First-principles data

LaRu3B2 [P6/mmm], (10-10)-oriented surface, terminated by a half layer of LaRu, with B beneath
functional: r2SCAN
γ_surf: 2.13 J/m2

vacancy-ordered double perovskite Rb2TiBr6, (331)-oriented surface, terminated by 2 Br (out of RbBr3), with RbBr (out of RbBr3) and Ti beneath
functional: r²SCAN+rVV10
γ_surf: 0.19 J/m2

epsilon-TaN [P-62m], (10-11)-oriented surface, N-terminated, with Ta beneath
functional: r2SCAN
γ_surf: 2.58 J/m2

BaZn13 [Fm-3c], (100)-oriented surface, terminated by a half layer of Ba, with 2 Zn beneath
functional: r2SCAN
γ_surf: 1.08 J/m2

CaZn2As2 [P-3m1], (10-11) surface, ending in Zn over As
functional: r2SCAN
γ_surf: 0.48 J/m2

half-Heusler TmNiBi, (100)-oriented surface, terminated by a half layer of Ni, with TmBi beneath
functional: r2SCAN
γ_surf: 1.26 J/m2

Na2Cu2ZrS4 [C2/m], (001) surface, ending in Na over S
functional: r2SCAN
γ_surf: 0.34 J/m2

scheelite-type LiBiF4, (001)-oriented surface, terminated by 2 F, with LiBi beneath
functional: r2SCAN
γ_surf: 0.62 J/m2

NiAs-type NbS, (10-10)-oriented surface, S-terminated, with 2 Nb beneath
functional: r2SCAN
γ_surf: 0.84 J/m2

Y2V2O7 [P-1], (010)-oriented surface, O-terminated, with O and YV beneath
functional: r²SCAN+U
γ_surf: 0.92 J/m2

NbNiP2 [Pnma], (001)-oriented surface, P-terminated, with Ni beneath
functional: r2SCAN
γ_surf: 1.47 J/m2

NiGeO3 [R-3], (0001)-oriented surface, Ni-terminated, with 3 O beneath
functional: r²SCAN+U
γ_surf: 1.05 J/m2

InAsS3 [Pnma], (103)-oriented surface, S-terminated, with As, S, 2 S, InS2 and As beneath
functional: r²SCAN+rVV10
γ_surf: 0.24 J/m2

Cu2HfTe3 [C2/m], (100)-oriented surface, Cu-terminated, with Te beneath
functional: r2SCAN
γ_surf: 0.24 J/m2

CsTbSiS4 [P212121], (011)-oriented surface, terminated by S (out of 3 S), with a half layer of Tb, S, Si, 2 S (out of 3 S) and Cs beneath
functional: r²SCAN+rVV10
γ_surf: 0.39 J/m2

ZrSe5 [Cmcm], (010)-oriented surface, terminated by 2 Se, with ZrSe beneath
functional: r²SCAN+rVV10
γ_surf: 0.14 J/m2

RbY3F10 [Fm-3m], (110) surface, ending in F (out of 5 F) over 2 F, 2 Y, 4 F (out of 5 F) and Rb2Y2F6
functional: r2SCAN
γ_surf: 0.65 J/m2

B19 MoRh [Pmma], (100) surface, ending in MoRh over MoRh
functional: r2SCAN
γ_surf: 2.49 J/m2

In2V2O7 [Cm], (010) surface, ending in In over 2 O
functional: r²SCAN+U
γ_surf: 0.93 J/m2

L21 Ni2ZnGe, (100)-oriented surface, terminated by a half layer of ZnGe, with 2 Ni beneath
functional: r2SCAN
γ_surf: 1.66 J/m2

M-type GdTaO4 [C2/c], (010)-oriented surface, terminated by 2 O, with Gd beneath
functional: r2SCAN
γ_surf: 0.79 J/m2

CoNb3S6 [P6322], (10-10) surface, ending in half a plane of Nb2S4 over CoNb2S4
functional: r2SCAN
γ_surf: 1.45 J/m2

Ba2SnS4 [Ama2], (110)-oriented surface, S-terminated, with S and S beneath
functional: r²SCAN+rVV10
γ_surf: 0.47 J/m2

Ca5Zn3 [I4/mcm], (001)-oriented surface, terminated by a half layer of Zn, with 2 Ca beneath
functional: r2SCAN
γ_surf: 0.61 J/m2